We ran r2SCAN on HSE06 geometries on Y on Al's site next to Y on Al's site in alpha-Al2O3 (R-3c) (charge +1, spin 1/2, about C1 symmetry, nucleus: O with 4 Al at 1.86 to 1.99 Å, 2.57 Å from the atom with the most spin) (remark: in a test radical the isotropic part was over 25% off the all-electron value) and found that its isotropic ¹⁷O HFCC is -9.07 MHz and its uniaxial hyperfine constant b of the oxygen-17 nucleus (A∥ = a + 2b) is -10.7 MHz.
We ran DD-PBE0 on HSE06 geometries on Co on Hf's site in HfZrO4 (Pc) (polar orthorhombic phase, Hf and Zr in alternate (001) planes, charge -1, spin 2, about C1 symmetry, nucleus: O with 2 Zr at 2.09 to 2.22 Å, 1 Co at 2.22 Å and 1 Hf at 2.23 Å, 2.22 Å from the atom with the most spin) and found that its isotropic ¹⁷O HFCC is -9.51 MHz, its uniaxial hyperfine constant b of the oxygen-17 nucleus (A∥ = a + 2b) is -3.68 MHz, its quadrupolar coupling constant χ of oxygen-17 is -1.78 MHz and its spin density integrated over the atom's Voronoi cell is 0.081 electrons.
When a Ca–N defect pair (Ca_{Y}–N_{O}) in cubic Y2O3 (No. 206) (charge -1, spin 1/2, on the Y site with 6 O at a mean 2.28 Å, about C1 symmetry, nucleus: O with 4 Y at 2.26 to 2.31 Å, 3.0 Å from the atom with the most spin) is calculated with HSE06 hybrid DFT, the isotropic ¹⁷O HFCC is -10.3 MHz, the uniaxial hyperfine constant b of the oxygen-17 nucleus (A∥ = a + 2b) is -4.80 MHz, the spin density integrated over the atom's Voronoi cell is 0.028 electrons, the integrated s spin density inside the atomic PAW sphere is 0.001 electrons and the N_p↑ − N_p↓ in the atom's PAW sphere is 0.024 electrons.
We ran r2SCAN on HSE06 geometries on Ru at the Zr position (Ru_{Zr}) in baddeleyite (ZrO2) (charge -1, spin 1/2, about C1 symmetry, nucleus: O with 1 Ru at 1.99 Å and 2 Zr at 2.02 to 2.14 Å, 1.99 Å from the atom with the most spin) (remark: in a test radical the isotropic part was over 25% off the all-electron value) and found that its isotropic ¹⁷O HFCC is -3.13 MHz and its uniaxial hyperfine constant b of the oxygen-17 nucleus (A∥ = a + 2b) is -6.48 MHz.
When Tc on Hf's site in monoclinic HfO2 (P21/c) (charge +1, spin 1, about C1 symmetry, nucleus: O with 1 Tc at 1.93 Å and 2 Hf at 2.14 to 2.20 Å, 1.93 Å from the atom with the most spin) is calculated with HSE06 hybrid DFT, the isotropic ¹⁷O HFCC is -4.77 MHz, the uniaxial hyperfine constant b of the oxygen-17 nucleus (A∥ = a + 2b) is -5.37 MHz, the quadrupolar coupling constant χ of oxygen-17 is -4.34 MHz, the η_Q is 0.50, the spin density integrated over the atom's Voronoi cell is 0.082 electrons and the integrated s spin density inside the atomic PAW sphere is 0.001 electrons.
When a N–S defect pair (N_{O}–S_{O}) in α-quartz SiO2 (charge 0, spin 1/2, about C1 symmetry, nucleus: O with 2 Si at 1.61 to 1.62 Å, 2.62 Å from the atom with the most spin) is calculated with DD-PBE0 on HSE06 geometries, the isotropic ¹⁷O HFCC is -4.52 MHz, the uniaxial hyperfine constant b of the oxygen-17 nucleus (A∥ = a + 2b) is -6.39 MHz, the quadrupolar coupling constant χ of oxygen-17 is -5.13 MHz and the spin density integrated over the atom's Voronoi cell is 0.032 electrons.
When a F–vacancy defect pair (F_{O}–V_{O}) in argutite (GeO2) (charge 0, spin 1/2, about C2v symmetry, nucleus: O with 3 Ge at 1.87 to 1.92 Å, 4.44 Å from the atom with the most spin, mean of 2 alike) is calculated with DD-PBE0 on HSE06 geometries, the isotropic ¹⁷O HFCC is -3.58 MHz, the uniaxial hyperfine constant b of the oxygen-17 nucleus (A∥ = a + 2b) is -0.53 MHz, the quadrupolar coupling constant χ of oxygen-17 is 7.89 MHz and the spin density integrated over the atom's Voronoi cell is 0.003 electrons.
We ran r2SCAN on HSE06 geometries on Ti on Hf's site next to a vacancy of Si in HfSiO4 (I41/amd) (charge -1, spin 1/2, about C2v symmetry, nucleus: O with 1 O at 1.31 Å and 2 Hf at 2.14 to 2.81 Å, with the most spin, mean of 2 alike) (remark: in a test radical the isotropic part was over 25% off the all-electron value) and found that its isotropic ¹⁷O HFCC is -65.5 MHz and its uniaxial hyperfine constant b of the oxygen-17 nucleus (A∥ = a + 2b) is -85.7 MHz.
When a Fe–Li defect pair (Fe_{Ga}–Li_{Ga}) in monoclinic Ga2O3 (charge -2, spin 5/2, on the Ga site with 6 O at a mean 2.00 Å and the Ga site with 6 O at a mean 2.00 Å, about C1 symmetry, nucleus: O with 3 Ga at 1.85 to 2.11 Å and 1 Fe at 2.08 Å, 2.08 Å from the atom with the most spin) is calculated with r2SCAN on HSE06 geometries (remark: in a test radical the isotropic part was over 25% off the all-electron value), the isotropic ¹⁷O HFCC is -11.3 MHz and the uniaxial hyperfine constant b of the oxygen-17 nucleus (A∥ = a + 2b) is -3.08 MHz.
We ran HSE06 hybrid DFT on a Zn–H defect pair (Zn_{Sn}–H_{i}) in cassiterite (SnO2) (charge 0, spin 1/2, about C1 symmetry, nucleus: O with 2 Sn at 2.15 to 2.16 Å and 1 Zn at 2.35 Å, with the most spin) and found that its isotropic ¹⁷O HFCC is -50.6 MHz, its uniaxial hyperfine constant b of the oxygen-17 nucleus (A∥ = a + 2b) is -134 MHz, its quadrupolar coupling constant χ of oxygen-17 is -14.1 MHz, its η_Q is 0.41, its spin density integrated over the atom's Voronoi cell is 0.925 electrons and its integrated s spin density inside the atomic PAW sphere is 0.013 electrons.
When a Cu–Ga defect pair (Cu_{Zn}–Ga_{Zn}) in zincite (ZnO) (charge +1, spin 1/2, about C1 symmetry, nucleus: O with 1 Cu at 1.92 Å and 3 Zn at 1.96 to 2.00 Å, 1.92 Å from the atom with the most spin) is calculated with PBEsol on HSE06 geometries, the isotropic ¹⁷O HFCC is -8.45 MHz, the uniaxial hyperfine constant b of the oxygen-17 nucleus (A∥ = a + 2b) is -13.5 MHz, the quadrupolar coupling constant χ of oxygen-17 is -1.42 MHz and the spin density integrated over the atom's Voronoi cell is 0.081 electrons.